Calculated properties

Q: What does r2SCAN+rVV10 give for Fm-3m PbS(100) on P-3m1 Hf2N2S(0001)?
A: The work of separation is 0.676 J m-2, the shortest film–substrate distance is 2.63 Å and the interface dipole potential is -0.985 eV.

Q: What does r2SCAN+rVV10 give for tetragonal Bi₂O₂Se(112) covered by ε-GaSe(0001), coincidence cell 2?
A: The work of separation is 0.311 J m-2, the shortest film–substrate distance is 3.23 Å and the interface dipole potential is -0.0880 eV.